Simulation summary

compound  symmetry  functional  result
VGe2 (vanadium germanide)  Fddd, orthorhombic  DFT (r2SCAN)  net magnetization 0.045 T; spin polarisation at the Fermi level 1 %
Ag2CdPuO6 (silver cadmium plutonium oxide)  R-3, rhombohedral  DFT (r2SCAN)  net magnetization 0.17 T; spin polarisation at the Fermi level -63 %
O12 P3 Zr2  Pbcn, orthorhombic  DFT (r2SCAN)  net magnetization 0.045 T; spin polarisation at the Fermi level -98 %
Cs2UCl6 (cesium uranium chloride)  P-3m1, trigonal  r2SCAN+U  net magnetization 0.077 T
intermetallic FeGa  R-3m, rhombohedral  DFT (r2SCAN)  net magnetization 1.03 T; spin polarisation at the Fermi level -64 %
UFeSi  Pnma  DFT (r2SCAN)  net magnetization 0.12 T; spin polarisation at the Fermi level 12 %
Al2 B2 Co5 Ge1  P4/mbm, tetragonal  DFT (r2SCAN)  net magnetization 0.19 T; spin polarisation at the Fermi level 39 %
Br6 Cl1 Cs2 U1  R-3, rhombohedral  r2SCAN+U  net magnetization 0.029 T
intermetallic Mo2CrRh9  P4/mmm, tetragonal  DFT (r2SCAN)  net magnetization 0.19 T; spin polarisation at the Fermi level 29 %
CeCu6O8Br  Fm-3m  DFT (r2SCAN)  net magnetization 0.058 T; spin polarisation at the Fermi level 97 %
KEu2F8 (potassium europium fluoride)  C2/m, monoclinic  DFT (r2SCAN)  net magnetization 0.80 T; spin polarisation at the Fermi level 100 %
Y2MnPt9  P4/mmm  DFT (r2SCAN)  net magnetization 0.29 T; spin polarisation at the Fermi level 6 %
CrZrSe3  R-3  DFT (r2SCAN)  net magnetization 0.41 T; spin polarisation at the Fermi level 100 %
Br4 Cs2 F2 Np1  C2/m, monoclinic  r2SCAN+U  net magnetization 0.11 T
Ca2YNpN4 (calcium yttrium neptunium nitride)  P2/m, monoclinic  DFT (r2SCAN)  net magnetization 0.20 T
intermetallic La6MgSn  P4/mmm, tetragonal  DFT (r2SCAN)  net magnetization 0.024 T; spin polarisation at the Fermi level 3 %
Hf4FeP (hafnium iron phosphide)  P4/mcc, tetragonal  DFT (r2SCAN)  net magnetization 0.092 T; spin polarisation at the Fermi level -8 %
C20H26CoF8N4O10  P-1, triclinic  r2SCAN+rVV10  net magnetization 0.053 T
La5Pd2As (lanthanum palladium arsenide)  I4/mcm, tetragonal  DFT (r2SCAN)  net magnetization 0.030 T; spin polarisation at the Fermi level 5 %
Rb3AgZn2F9 (rubidium silver zinc fluoride)  P-3m1, trigonal  DFT (r2SCAN)  net magnetization 0.053 T; spin polarisation at the Fermi level -100 %
Cd2FePuO6 (cadmium iron plutonium oxide)  R-3, rhombohedral  r2SCAN+U  net magnetization 0.73 T
Cs2CuPdCl6  I4/mmm  r2SCAN+rVV10  net magnetization 0.028 T; spin polarisation at the Fermi level -31 %
Fr3NpCl6  C2/m  r2SCAN+rVV10  net magnetization 0.12 T
As4 Ca3 Cu3 O16  P21/c, monoclinic  DFT (r2SCAN)  net magnetization 0.034 T